First-principles data

A (0001)-oriented surface of Co2Fe2Ge (R-3m, no. 166) (8.2 Å thin film) was studied in MACE-MPA-0 (machine-learned potential), where its E_surf equals 2.27 J/m².

Within MEAM (force field), a (100)-oriented surface of Pt7Ti (I4/mmm, no. 139) (5.8 Å thin film) is found to have an E_surf of 2.55 J/m².

A (110)-oriented surface of CuHf2Ge (P2_1/m, no. 11) (9.0 Å thin film) was studied in DFT (PBEsol), where its E_surf equals 2.33 J/m².

The (001) surface of VMo4 (C2/m) (8.0 Å film) was studied in hybrid DFT (HSE06) (remark: doubtful: it includes the strain energy of another functional's geometry), where its E_surf equals 3.52 J/m².

A (110)-oriented surface of InCuAuY (F-43m, no. 216) (4.8 Å thin film) was studied in hybrid DFT (HSE06) (remark: doubtful: it includes the strain energy of another functional's geometry), where its E_surf equals 1.09 J/m².

Within PET-OMat-S (machine-learned potential), a (001)-oriented surface of scheelite-type VSmO4 (11.3 Å thin film) is found to have an E_surf of 0.62 J/m².

A (101)-oriented surface of W4VSi3 (I4/mcm, no. 140) (10.7 Å thin film) was studied in PET-OMat-S (machine-learned potential), where its E_surf equals 2.30 J/m².

Within SevenNet-l3i5 (machine-learned potential), the (100) surface of Cd2HgTe3 (Pmn21) (6.9 Å film) is found to have an E_surf of 0.16 J/m².

Within hybrid DFT (HSE06), a (110)-oriented surface of Mo3Ta5 (P4/mmm, no. 123) (9.1 Å thin film) (remark: doubtful: it includes the strain energy of another functional's geometry) is found to have an E_surf of 2.77 J/m².

Within DFT (r2SCAN), a (110)-oriented surface of Ga5CuTi4 (P4/m, no. 83) (13.1 Å thin film) is found to have an E_surf of 2.11 J/m².

Within MACE-MPA-0 (machine-learned potential), the (101) surface of SrMnSb2 (P4/nmm) (8.1 Å film) (remark: not the ground state) is found to have an E_surf of 0.44 J/m².

Within hybrid DFT (HSE06), a (010)-oriented surface of GaPdCaSr (Amm2, no. 38) (10.9 Å thin film) (remark: doubtful: it includes the strain energy of another functional's geometry) is found to have an E_surf of 0.71 J/m².